Computed values

Calculations on a W interstitial (W_i) in hexagonal gallium nitride (charge +3, spin 1/2, about Cs symmetry, nucleus: Ga with 3 N at 1.94 to 1.95 Å, 1 W at 2.40 Å and 5 Ga at 2.48 to 2.56 Å, part of the defect, 2.4 Å from the atom with the most spin) with PBEsol on HSE06 geometries yield a ⁶⁹Ga quadrupole coupling constant of -36.1 MHz and an atomic spin population (Voronoi partitioning) of -0.010 electrons.